Crystal, Symmetry, Case, Functional, Remark, Result
the gas-phase dissociative ionization e⁻ + AsMe2 → AsMe + CH3⁺ + 2 e⁻, -, -, PBE0-D3(BJ)//ωB97X-D3(BJ), not checked against measurements, thermochemical threshold E_th(0 K) 12.52 eV
the gas-phase reaction Ir(MeCp)(cod) + NH3 → Ir(NH2)(cod) + MeCpH, -, "cod: 1,5-cyclooctadiene", transition-state theory on ωB97M-V, "not checked against measurements; the saddle lies below the separated products; a species has a lower, rearranged form; the barrier from the reactants' complex may be much higher", "log10(k′/s⁻¹), with k′ the pseudo-first-order rate constant at 100 Pa co-reactant and 200 °C -16.5; log10(k′/s⁻¹), with k′ the pseudo-first-order rate constant at 100 Pa co-reactant and 300 °C -12.0; log10(k′/s⁻¹), with k′ the pseudo-first-order rate constant at 100 Pa co-reactant and 400 °C -9.9"
gas-phase ligand-exchange reaction AlH(CH₃)₂ + AlI₃ → Al(CH₃)₂I + AlHI₂, -, -, ωB97X-D3(BJ), -, entropy of reaction at 298 K and 1 bar 10.6 J/(mol K); ZPE contribution to the enthalpy of reaction 1.9 kJ mol⁻¹
pair of neutral Ca and Ge atoms in vacuum, -, "zero of energy at infinitely separated atoms, lowest electronic state obtained", scalar-relativistic CCSD(T), not checked against measurements, pair interaction energy at an interatomic distance of 0.2 Å 11720.8 eV; pair interaction energy at an interatomic distance of 0.25 Å 7143.2 eV; pair interaction energy at an interatomic distance of 0.3 Å 4622.1 eV; pair interaction energy at an interatomic distance of 0.35 Å 3162.7 eV; pair interaction energy at an interatomic distance of 0.4 Å 2267.8 eV; pair interaction energy at an interatomic distance of 0.45 Å 1652.9 eV
Mo(NtBu)2(NMe2)2 adsorbed on amorphous SiO2 with 4.1 OH per nm², -, "not dissociated, surface concentration 0.34E14 cm-2", RPBE-D3//r²SCAN+rVV10, "the same calculation in r2SCAN+rVV10 missed its lab check; one small patch, and a learned potential made the glass; the surface is metastable, as it has a lower form; at best metastable, as a reacted form is lower in r2SCAN+rVV10", adsorption energy (negative if bound) -1.33 eV
"molecular H₂ trapped interstitially in an amorphous In/Ga/Zn oxide, In:Ga:Zn = 2:1:1", -, mean over sites beside voids, r2SCAN, a learned potential made the glass; not checked against measurements, "lowest reaction barrier for forming a metal–hydrogen bond and a hydroxyl from H₂ in a single step at charge 0 0.50 eV; lowest E_m (single H₂ hop, q = 0) 0.96 eV"
hydrogen interstitial defect in amorphous In-Ga-Zn oxide of metal composition In:Ga:Zn = 4:2:3, -, "E_F at the CBM, referenced to ½H₂", HSE06 (relaxed in HSE06), "a learned potential made the glass; the activation energy is too high, to judge by measurements", "sample-to-sample standard deviation of the sum of the lowest formation energy and the long-range migration barrier, charge state +1 0.09 eV"
monoclinic HfO2, P21/c, "interstitial B, net spin 0 μB at charge -1 and 1 μB at charge -2", HISS, one charge is never the lowest (negative U); from an extrapolated curve; such values missed their lab check, "Franck–Condon relaxation energy in charge state -2 after a vertical transition from charge state -1 1.52 eV; Huang–Rhys factor on the q = -2 potential energy surface, starting from the q = -1 structure 39"
ordered In₀.₁₂₅Al₀.₈₇₅N, Cm, "substitutional hydrogen on the nitrogen site, chemically ordered alloy, 4b position with a first shell of 3 Al and 1 In at a mean radius of 1.92 Å", r²SCAN with HSE06 band edges, -, zero-phonon energy for hole capture at a centre of charge 0 2.51 eV; Franck–Condon shift for hole capture at charge 0 0.95 eV; average phonon energy for hole capture in charge state 0 80 meV; lower-bound estimate of the Huang–Rhys parameter S for hole trapping in charge state 0 11.9; classical energy barrier for hole capture by multiphonon emission at charge 0 0.64 eV; emission linewidth at 300 K for hole capture by the 0 charge state 0.68 eV
the gas-phase ligand exchange PtCl2(CO)2 + SiH2Cl2 → PtHCl(CO)2 + SiHCl3, -, -, ωB97X-D3(BJ), -, entropy of reaction at 298 K and 1 bar 8.9 J/(mol K); ZPE contribution to the enthalpy of reaction 0.4 kJ mol⁻¹
Mo(110) with half a monolayer of O adsorbed at three-fold hollows in a (2×1) pattern, -, "O atom (in C5O5W; bonded to C; O-C 1.15 Å; one of 3 alike) of reacted W(CO)6 (split into C5O5W (on Mo and O) and CO (on Mo)), at a coverage of 0.89/nm²", PBEsol ΔSCF on r²SCAN+rVV10 geometries, "its lab check passed, but had no case like this; other products may be lower", "O 1s binding energy (referenced to the Fermi level, calibrated to one measured line) 532.51 eV"
IGZO, P2/m, "substitutional silicon on the gallium site complexed with a gallium vacancy, row-ordered Ga/Zn, charge state -2, C1 symmetry", RPBE at r²SCAN's lattice, -, mean separation of the defect's silicon atom from 2 neighbouring oxygen atoms 1.637 Å